compound  space group  case  method  remark  result
Au<sub>3</sub>Ni<sub>2</sub>Fe<sub>3</sub>  P2/m, monoclinic  -  GGA-PBEsol  doubtful: it includes the strain energy of another functional's geometry  energy of mixing from Fe3Ni5 and Fe3Au5 in the P2/m structure 32.54 meV/atom
CdSnSb2  P3m1  -  PET-OMat-S (machine-learned potential)  -  bulk modulus 35 GPa
(11-20) 2H-Si surface  -  H-terminated 11.4 Å slab  GGA-PBE  -  electron affinity 3.51 eV
CuSrSb  P6<sub>3</sub>/mmc, hexagonal  Sn replacing Sb, 1 of 8 replaced  r²SCAN  -  lattice constant a 4.499 Å; lattice constant c 8.998 Å; mean distance from the doped site to its 3 nearest neighbours 2.582 Å; change in volume per atom 0.474 %